Task: estimate the PBEsol+D3 result for a sheet of InGaTe2 in P3m1 (2 layers) (remark: doubtful).
Answer: conduction band minimum below the vacuum level 3.87 eV

Q: What does HSE03 give for Ba3Zn2P4 (010) in C2/m (6.5 Å thin film) (remark: doubtful: the cells may differ in a second way, such as a distortion that only some of them made, so their differences needn't come from the stated change)?
A: The conduction band minimum below the vacuum level is 2.84 eV.

Q: What does PBEsol give for ordered Mg0.2Hg0.4Zn0.4Te (100) in Imm2 (8.9 Å thin film)?
A: The conduction band minimum below the vacuum level is 4.06 eV.

Q: What does r²SCAN+D4 give for CdZn2Te3 (010) in Imm2 (19.7 Å thin film)?
A: The conduction band minimum below the vacuum level is 3.63 eV.